DFT results

When an In atom (neighbours O at 2.05, 2.11, 2.22, 2.25, 2.27 and 2.61 Å; nearest metal Zn at 3.04 Å; 2.66 Å from the defect) at interstitial H (charge +1; as a hydroxyl; nearest metals Ga at 2.4 Å, In at 2.5 Å, In at 2.7 Å, In at 2.9 Å and In at 3.0 Å) in amorphous form of InGaZnO₄ is calculated with HSE06 ΔSCF on r2SCAN geometries (remark: not checked against measurements; a learned potential made the glass; without the cell's charged background, about 0.2 eV higher per unit of positive charge), the core-level In 3d binding-energy shift (relative to its element's mean in the defect-free film) is 0.25 eV. When Br substituting for O in cubic In₂O₃ (charge +1, atom: In with 5 O at 2.06 to 2.22 Å and 1 Br at 2.57 Å, 2.6 Å from the defect) is calculated with PBEsol ΔSCF on r2SCAN geometries (remark: such values missed their lab check, which had only other elements), the core-level In 3d binding-energy shift (relative to the same site in the perfect crystal) is 0.70 eV and the core-level In 3d binding-energy shift (relative to the mean over In's sites in the perfect crystal) is 0.67 eV. When an In atom (with a share of the trapped electrons; neighbours O at 2.16, 2.21, 2.22 and 2.34 Å; nearest metal In at 2.83 Å; 3.59 Å from the defect) at interstitial H (charge -1; as a hydroxyl; nearest metals Zn at 2.3 Å, In at 2.6 Å, In at 2.7 Å, In at 3.0 Å and In at 3.0 Å) in a-InGaZnO (In:Ga:Zn = 2:1:1) is calculated with LAK ΔSCF on r2SCAN geometries (remark: not checked against measurements; a learned potential made the glass; it may ionize in a larger cell; metals trap two of the electrons, and in HSE06 such forms are almost never as stable as charge +1; without the cell's charged background, about 0.2 eV higher per unit of positive charge), the core-level In 3d binding-energy shift (relative to its element's mean in the defect-free film) is -0.69 eV. When an In atom (neighbours O at 2.11, 2.14, 2.21, 2.25 and 2.27 Å; H at 2.00 Å; nearest metal Ga at 3.19 Å; 2.0 Å from the defect) at interstitial H (charge -1; as H on metal; nearest metals In at 2.0 Å, In at 2.1 Å, In at 2.3 Å, Zn at 2.8 Å and Ga at 3.4 Å) in amorphous In-Ga-Zn oxide (In:Ga:Zn = 5:1:3) is calculated with LAK ΔSCF on r2SCAN geometries (remark: not checked against measurements; a learned potential made the glass; usually not the lowest form at this charge; without the cell's charged background, about 0.2 eV higher per unit of positive charge), the core-level In 3d binding-energy shift (relative to its element's mean in the defect-free film) is 0.02 eV.